With PET-OMAD-S+D3(BJ) (machine-learned potential), we obtain for Y2ScAlN4 (space group P2/m, #10) a lowest zone-centre optic mode frequency (negative when imaginary) of 74.73 cm⁻¹. With GGA-PBEsol, we obtain for Co4Pt3Pd (space group Pmmm, #47) (under an applied pressure of 16 GPa) a cell volume per atom of 12 A^3/atom. Calculations on Ba2SrTi3O9 (space group Cm, #8) with SevenNet-l3i5 (machine-learned potential) (remark: without LO-TO splitting) yield a top zone-centre optical mode of 754 cm⁻¹. Calculations on W2ReO9 (space group Cmmm) (+1.5% uniaxial strain along [100], other dimensions held) with GGA-PBE yield an energy relative to the unstrained structure of 3.460 meV/atom and a stress along the uniaxial loading direction (positive for tension) of 5.696 GPa. Calculations on W4S3Se5 (space group Cm, #8) (ordered Cm structure with 45% unlike-atom pairs) with r²SCAN+D3(BJ) yield a calculated minimum direct band gap of 1.464 eV. With GGA-PBEsol, we obtain for a sheet of BiInSe2Te (+0.5% biaxial strain in its plane) a ⟨dNN⟩ of 2.836 Å, a thickness d from the bottommost to the topmost atom of 6.915 Å, a shortest In–neighbor distance in the first coordination shell of 2.701 Å and a maximum first-shell In–neighbour separation r_max of 2.701 Å. With MACE-MPA-0 (machine-learned potential), we obtain for Cd8S4Se3Te (space group P3m1) a cell volume per atom of 29 A^3/atom. With GGA-PBEsol, we obtain for NbGeSb (space group P4/nmm, #129) a cell volume per atom of 19 A^3/atom. Calculations on WRu (space group P-6m2, #187) with LDA yield a density of electronic states g(E) within roughly 0.2 eV on either side of the Fermi level of 0.776 states/eV per atom and an average vF of 5.299 10⁵ m/s. Calculations on a 2D sheet of GeSb2Se2Te2 (uniaxial Δa/a0 = +0.75%, with a the shortest lattice vector) with HSE (remark: doubtful: the step to a band edge, which was taken from another method's bands, may not hold here) yield an EA of 5.0 eV. When ZnTe (F-43m) is measured, the bulk modulus is 50.9 GPa. With PBEsol+D3(BJ), we obtain for wurtzite zinc telluride a compression modulus of 54 GPa. With SevenNet-l3i5+D3(BJ) (machine-learned potential), we obtain for CdHg2Zn3Se6 (space group Cm, #8) a Hill shear modulus of 13.59 GPa, a polycrystalline Young's modulus (Hill) of 37.62 GPa, a νH of 0.384, a vL (polycrystal) of 3.384 km s⁻¹, a transverse acoustic velocity vT in polycrystalline form of 1.466 km s⁻¹ and a ΘD (elastic) of 166.6 K. With GGA-PBE, we obtain for Ti2NbW3Al10 (space group P4mm, #99) (remark: doubtful: it includes the strain energy of another functional's geometry) an E_f of -0.2 eV atom⁻¹. With GGA-PBE, we obtain for SnGe3S2Se2 (space group Imm2, #44) a cell volume per atom of 24 A^3/atom. Calculations on Mg2SnSiO6 (space group R3, #146) with LDA yield a hole effective mass (harmonic mean over directions) of 2.034 m_e. With LDA, we obtain for GaAlN2 (space group Pmn2_1, #31) a total energy with respect to the Pm-ordered phase of -0.278 meV/atom.